Calculated properties

EtSH adsorbed on bare amorphous Al2O3, coverage 0.90 per nm², reacted: split into C2H5S (on Al) and H (on O), 1 S-H bond opened by ωB97M-V//r2SCAN+rVV10 (remark: not checked against measurements; one small patch, and a learned potential made the glass; other products may be lower) → reactive chemisorption energy, gas-phase reference (negative = exothermic) -1.78 eV